Simulation summary

the gas-phase electron-impact dissociative ionization e + SiHBrI₂ → SiBrI₂⁺ + H + 2e was studied in r2SCAN-D4//ωB97X-D3(BJ) (remark: not checked against measurements), where its 0 K thermochemical threshold energy equals 10.80 eV.